Simulation summary

- H2 Mg1 O2 [Cm, No. 8]: HSE06+BSE binding energy of the lowest zero-momentum exciton 0.888 eV, energy of the lowest optically active exciton 5.636 eV, n_BSE(589 nm) 1.608 [measured: H2 Mg1 O2 (brucite, P-3m1): refractive index 1.559 (at 589 nm)]
- Lu1 O1 P1 Zn1 [R-3m, No. 166]: r2SCAN+D3(BJ)-ATM cell volume per atom 16 Å^3/atom
- S6 Sn1 Ti1 Zr1 [Cm, No. 8], -0.8% biaxial strain in the (001) plane: rVV10 lowest Γ-point phonon frequency excluding acoustic modes (imaginary reported as negative) -51.83 cm⁻¹
- Ba1 Ni1 O3 [P6_3mc, No. 186], +1.5% uniaxial strain along [11-20]: HISS calculated min. direct gap 3.738 eV